Formula	System	Theory	Remark	Energy relative to the polar phase at that lattice [meV per formula unit]
bulk monoclinic (P21/c) HfO2	clamped to the polar phase's lattice in its (001) plane, twofold axis a along the polar phase's long axis	LDA on r²SCAN+rVV10 geometries	not checked against measurements	-45